Computed values

| Crystal | Space group | System | Theory | Remark | Result |
|---|---|---|---|---|---|
| 4H-SiC | - | Os replacing Si, 4H polytype, charge +1, spin 1/2, on the quasi-cubic site of Si, about Cs symmetry, nucleus: Si with 4 C at 1.87 to 1.90 Å, 3.14 Å from the atom with the most spin, mean of 2 alike | HSE06 | - | site spin magnetisation (Voronoi-cell integration) 0.015 electrons; site-projected net spin of s character (PAW sphere) 0.003 electrons; site-projected net spin of p character (PAW sphere) 0.009 electrons; N_d↑ − N_d↓ in the atom's PAW sphere 0.001 electrons |
| gas-phase dissociation Mg(OH)(OtBu) → Mg(OH) + OtBu | - | - | CCSD(T)//ωB97X-D3(BJ) | not checked against measurements | D_0 4.29 eV |
| bare Cu(111) slab | - | adsorbed product of the step CoCp(CO)2 → Co(C5H5)(CO)* + CO*, coverage 1.14 per nm² | r²SCAN on r²SCAN+rVV10 geometries | not fully relaxed in its magnetic state; the product may have lower forms | Φ (with adsorbate) 4.29 eV |
| acac/Ir(100) | - | 1.86 nm² cell, acac: acetylacetonate | rev-vdW-DF2 | - | work function at a coverage of 4.3 per nm² 3.96 eV; Bader net charge per adsorbed species (mean) at 4.3/nm² -0.58 e |
| reaction Ni(tmeda)(C2H5)Cl* → Ni(tmeda)Cl* + C2H5* on Al-terminated NiAl(100) | - | tmeda: tetramethylethylenediamine | RPBE//rev-vdW-DF2 | this method puts whole depositions too far uphill; a bond is so stretched that an adsorbate may be little more than its pieces; a pose with a barely broken bond is lower | ΔE_rxn (species adsorbed separately) -2.49 eV |
| S-substituted reconstructed clean monoclinic HfO2(001), with 11.4 S per nm² on O sites | - | recoil ejection of Hf from the surface, kick along the outward normal to the Hf atom, which has 2 Hf-O and 5 Hf-S bonds to the surface and lies 1.36 Å below the highest atom, 1.06 nm² cell at 0 K | r²SCAN+rVV10 on r²SCAN geometries | not checked against measurements | unrelaxed removal energy of neutral Hf (all atoms fixed) 18.05 eV |
| amorphous Ga-Zn oxide (Ga:Zn = 2:1) | - | Ga atom (bonded to 5 O; 3.81 Å from the defect) at interstitial H (charge -1; as a hydroxyl; nearest metals Ga at 2.5 Å, Zn at 2.5 Å, Ga at 2.5 Å, Ga at 2.7 Å and Ga at 2.8 Å) | r2SCAN | not checked against measurements; a learned potential made the glass; metals trap two of the electrons; without the cell's charged background, about 0.2 eV higher per unit of positive charge; with the core hole its sign may differ | Ga 1s binding energy shift in the initial-state approximation, relative to the Ga mean in the pristine film -0.21 eV; initial-state gallium 1s core-electron binding energy minus that of the same atom without the defect -0.04 eV |
| HfSiO4 | I41/amd | Pt on Hf's site | r²SCAN with HSE06 band edges | spin-orbit coupling matters here, and is left out; less sure for a partly filled d or f shell; the host's gap may be too narrow | trap level E_t − E_v (-/0) 2.89 eV; trap depth E_c − E_t (-/0) 4.36 eV; trap level E_t − E_v (2-/-) 4.03 eV; trap depth E_c − E_t (2-/-) 3.22 eV |
| monoclinic ZrO2 | P21/c | Cl on O's site next to Ga on Zr's site, charge -1, spin 1/2, on the O site with 3 Zr at a mean 2.09 Å, about C1 symmetry, nucleus: Zr with 7 O at 2.05 to 2.30 Å, 5.64 Å from the atom with the most spin | r²SCAN on HSE06 geometries | hardly checked against measurements for such a metal; this charge is never the stable one; much of the isotropic part may be the PAW potential's error; the isotropic part is numerically unsure by about 3 MHz; the orbital term is left out, and may be large; the isotropic part lacks core polarization; in a test radical the isotropic part was over 25% off the all-electron value | ⁹¹Zr isotropic hyperfine coupling constant -5.38 MHz |
| LaF3 (0001) surface | - | reaction La(tfac)2* + F* → La vacancy + LaF(tfac)2(g) (tfac = trifluoroacetylacetonate) at a top La atom (originally bonded to 9 F), 1.33 nm² cell | rev-vdW-DF2//r²SCAN+rVV10 | not checked against measurements; a state may be metastable | desorption energy (E_des) of the etch product 4.69 eV |
| sinoite (Si2N2O) | - | Mn replacing Si, net spin 4 μB at charge -1 and 5 μB at charge -2 | DD-r²SCAN | from an extrapolated curve; such barriers missed their lab check, and real ones can be far lower | classical hole-capture energy barrier from the crossing of the configuration-coordinate curves, initial charge -2 2.36 eV |
| amorphous Ru50Ti50 | - | - | r2SCAN | not checked against measurements; a learned potential made the glass | density 8.17 g/cm³; rough bulk modulus 200 GPa |